Calculated properties

Task: estimate the r2SCAN result for ScZrPt2Zn2 in P-3m1, #164.
Answer: E_form -0.87 eV/atom

Q: What does r2SCAN give for Hf2(AsO4)2(SO4) in Cc, #9?
A: The electron density-of-states effective mass is 1.3 m0, the effective conduction band density of states (300 K) is 3.7e+19 cm⁻³, the E_CB2 − E_CB1 is 0.05 eV, the hole effective mass mh* is 7.5 m0, the density of states effective mass of holes is 8.1 m0 and the NV (300 K) is 5.8e+20 cm⁻³.

Task: estimate the r2SCAN result for Ta13Mo3 in Amm2, #38.
Answer: resistivity × MFP, worst axis 6.30 ×10⁻¹⁶ Ω m²

Task: estimate the r2SCAN result for UO2Br2 in Pnma, #62.
Answer: E_form -2.38 eV/atom
Experiment gives UO2Br2 (phase not stated) a formation enthalpy of -1137.4 kJ/mol, or -2.3577 eV/atom (298.15 K, solution calorimetry).

Task: estimate the r2SCAN result for Na3Tl3CoO8 in R-3m, #166.
Answer: average net Bader charge per Na atom 0.88 e, average net Bader charge per Tl atom 1.51 e, average net Bader charge per Co atom 1.66 e and average net Bader charge per O atom -1.10 e

Task: estimate the r2SCAN result for La2Sc4Ge3O2 in I4/mmm, #139.
Answer: reflectance at a wavelength of 450 nm 39 %, reflectance at a wavelength of 550 nm 41 %, reflectance at a wavelength of 633 nm 39 % and reflectance at a wavelength of 650 nm 39 %

Q: What does r²SCAN+U give for Ba3Cr2O8 in C2, #5?
A: The elastic constant C11 is 113 GPa, the elastic constant C12 is 53.6 GPa, the elastic constant C13 is 55.9 GPa, the elastic constant C22 is 116 GPa, the elastic constant C23 is 55.6 GPa and the elastic constant C33 is 158 GPa.

Task: estimate the r2SCAN result for Y2HfO5 in Pnma, #62.
Answer: calculated Eg 4.58 eV

Q: What does r²SCAN+U give for SrFe(AsO4)2 in C2/m, #12?
A: The net magnetization is 0.00 μ_B/atom.

Task: estimate the r2SCAN result for MoAs2 in C2/m, #12.
Answer: N(EF) 0.32 per eV per atom

Task: estimate the r2SCAN result for Bi4CoS7 in C2/m, #12.
Answer: elastic constant C44 11.2 GPa, elastic constant C55 20.2 GPa, elastic constant C66 36.7 GPa, elastic constant C15 1.9 GPa, elastic constant C25 -1.3 GPa and elastic constant C35 -0.9 GPa

Q: What does r2SCAN give for HfZrGe2 in R-3m?
A: The ε2^inter(0.5 eV) is 44, the ε2^inter(0.75 eV) is 34, the ε2^inter(1 eV) is 27, the ε2^inter(1.25 eV) is 24, the ε2^inter(1.5 eV) is 22 and the ε2^inter(2 eV) is 21.

Task: estimate the r2SCAN result for HfTi3Sb2As2 in P3m1, #156.
Answer: K0 114 GPa

Task: estimate the HSE06 result for Sr2Gd2Ge2O in I4/mmm, #139.
Answer: calculated Eg 0.00 eV

Task: estimate the HSE06 result for Rb3WF8 in Cmc2_1, #36.
Answer: calculated Eg 2.04 eV

Q: What does r2SCAN give for RaSrHfSnO6 in F-43m, #216?
A: The O 2p orbital occupancy per atom is 5.1 and the occupied O 2p band centre relative to the VBM is -1.73 eV.